clean (110) surface of tungsten, surface W atom (bonded to 10 W, and to Cl and Mo of the adsorbate; 0.1 Å above the adsorbate-free surface's top heavy atom; one of 2 alike) beside reacted MoOCl4 (split into Cl2Mo (on W), O (on W) and 2 × Cl (on W)), adsorbate coverage of 0.88 per nm²; r2SCAN+rVV10 (remark: other products may be lower); minimum bond distance r_min(W–W): 2.69 Å; d_max(W–W): 3.20 Å; d(W–Cl_ads): 2.54 Å; d(W–Mo_ads): 3.16 Å
wurtzite AlN (P6_3mc), W-for-Al substitution, q = +1, spin state 2S = 2; GGA-PBEsol; smallest eigenvalue of the on-site force-constant matrix of W: 16.3 eV/Å²; middle eigenvalue of the on-site force-constant matrix of W: 36.1 eV/Å²; on-site force constant of W along the stiffest direction: 36.1 eV/Å²
non-crystalline In-Ga oxide of metal composition In:Ga = 1:1, Ga atom (bonded to 4 O; 3.47 Å from the defect) at interstitial H (charge +1; as a hydroxyl; nearest metals In at 2.7 Å, In at 2.7 Å, In at 2.9 Å, Ga at 2.9 Å and In at 3.0 Å); HSE06 on r2SCAN geometries (remark: such values missed their lab check; a learned potential made the glass); NQCC C_Q for Ga-71: -14.5 MHz
clean (111) surface of iridium, Cl atom (in Cl2In; bonded to In) of reacted InCl3 (split into Cl2In (on Ir) and Cl (on Ir)), adsorbate coverage of 0.98 per nm²; PBEsol ΔSCF on r2SCAN+rVV10 geometries (remark: its lab check passed, but had no case like this; other products may be lower; a charge-transfer final state, so the main line may lie higher); Cl 2p3/2 XPS peak position on a Fermi-referenced binding-energy scale calibrated with one measured line: 197.90 eV
excess Na atom in non-crystalline CaMgSi2O6, charge state 0, averaged over cells; HSE06 on r2SCAN geometries (remark: not checked against measurements; a learned potential made the glass; charge or spin leaves the guest in some cells; an electronic state is unsure); migration barrier over 10 Å from the lowest-energy site: 2.14 eV
wurtzite AlN in which Ca replaces 2.08% of the cations and O replaces 2.08% of the anions, zero stress, one Al47CaN47O special quasirandom structure (SQS); DFT-LDA; ε⊥(0) relative to c at fixed strain: 8.12; c-axis static dielectric constant, strain-clamped: 9.72
a Zn vacancy with added H near the interface of amorphous Al2O3 on amorphous InGaZn4O7, 2.4 Å into the amorphous InGaZn4O7 from interface 1; r²SCAN (remark: one site in one model; includes a wider rearrangement of the stack; not checked against measurements); passivation energy with respect to molecular H2 for EF at midgap of amorphous InGaZn4O7 (exothermic < 0): -1.98 eV
MoP (P-6m2), free-standing 0.8 nm thick (0001) film, 5 atomic layers, both faces Mo-terminated, with 5.5 N atoms/nm² adsorbed in an ordered layer on the top face, 300 K, current along [1-100]; PBEsol on rescaled r2SCAN geometries (remark: not checked against measurements); G_ball/W (ΔEF = -0.2 eV): 6.30 G₀/nm; G_ball/W (ΔEF = -0.1 eV): 5.59 G₀/nm; G_ball/W (ΔEF = +0.1 eV): 5.16 G₀/nm; G_ball/W (ΔEF = +0.2 eV): 5.45 G₀/nm